Computed values

PBE predicts that a W-for-Ta substitution in hafnium tantalum silicide (HfTaSi) in No. 69 (1 of 12 replaced) has a cell parameter a of 5.149 Å, a cell parameter along the b axis of 8.795 Å, a c lattice constant of 9.116 Å, a mean distance between the dopant and its 15 nearest neighbours of 3.077 Å and a volume change per atom of -0.500 %.
LDA gives CsCd4As3 in R-3m a density of states within about 0.4 eV of the Fermi energy of 0.101 states/eV per atom.